DFT results

| Crystal | Case | Method | Remark | Result |
|---|---|---|---|---|
| aqueous cleavage of the Si-O bond of Si(OH)2F-OH by two HF | 3 further explicit waters, etchant at 1 mol/L, its parts already together, associative path | ωB97M-V/SMD//B3LYP-D4 | this method missed its lab check | Gibbs energy barrier at 25 °C (largest rise from the reactants or any minimum reached first) 44.7 kJ/mol; log10 of the Eyring rate per bond in s⁻¹ (25 °C, 1 mol/L of preassociated etchant) 5.0 |
| the aqueous cleavage of the Si-Si bond of Si(OH)-Si at a corner of a ten-atom cage cut from silicon and capped with H, as on a (111) face (a cluster model of silicon) by acid hydrolysis with H3O⁺ | 3 further explicit waters, etchant at 1 mol/L, direct path with no adduct | ωB97M-V/SMD//B3LYP-D4 | this method missed its lab check; probably too high, as the hydronium must stay beside the bond | Gibbs energy barrier at 25 °C (largest rise from the reactants or any minimum reached first) 154.4 kJ/mol; log10 of the Eyring rate per bond in s⁻¹ (25 °C, 1 mol/L of etchant) -14.3; log10 of the second-order Eyring rate constant per bond in L mol⁻¹ s⁻¹ (25 °C, dilute limit) -14.3 |
| aqueous cleavage of the Si-N bond of the silicon oxynitride cluster model Si(OSiH3)(NH2)2-NHSiH3 by HF2⁻ with NH4⁺ | 3 further explicit waters, etchant at 1 mol/L, its parts already together, associative path | ωB97M-V/SMD//B3LYP-D4 | this method missed its lab check; probably overstates the barrier, as another protonated group would leave first; another path, with a much lower barrier, may be taken instead; ωB97M-V's Si-N barriers are far below those from measured etch rates | Gibbs energy barrier at 25 °C (largest rise from the reactants or any minimum reached first) 52.8 kJ/mol; log10 of the Eyring rate per bond in s⁻¹ (25 °C, 1 mol/L of preassociated etchant) 3.5 |
| hydrolysis of the Si–O bond of Si(OH)2F-OH in aqueous solution | 3 further explicit waters, in pure water, an alternative to the lowest path found, associative path | PBE0-D3(BJ)/SMD//B3LYP-D4 | this method missed its lab check; a structure keeps a stray imaginary mode | Gibbs energy barrier at 25 °C (largest rise from the reactants or any minimum reached first) 56.1 kJ/mol |